DFT results

crystal; space group; case; functional; remark; result
HfO₄Zr; Pc; La(Hf)–N(O), polar orthorhombic phase, Hf and Zr in alternate (001) planes, charge +1, spin 1/2, on the O site with 2 Hf and 2 Zr at a mean 2.19 Å, about C1 symmetry, nucleus: Zr with 7 O at 2.00 to 2.38 Å and 1 N at 2.15 Å, 2.15 Å from the atom with the most spin; r²SCAN on HSE06 geometries; this charge is never the stable one; "quadrupole coupling eQVzz/h of ⁹¹Zr 50.0 MHz; net spin on the atom (in its Voronoi cell) -0.007 electrons"
monoclinic O₂Zr; -; Be(Zr) center, charge -1, spin 1/2, about C1 symmetry, nucleus: Zr with 7 O at 2.03 to 2.29 Å, 4.25 Å from the atom with the most spin; DFT-HSE06; this charge is never the stable one; "quadrupole coupling eQVzz/h of ⁹¹Zr 24.9 MHz; field-gradient asymmetry η 0.39; net spin on the atom (in its Voronoi cell) 0.009 electrons; net s spin on the atom (in its PAW sphere) 0.003 electrons; net p spin on the atom (in its PAW sphere) 0.003 electrons; net d spin on the atom (in its PAW sphere) 0.002 electrons"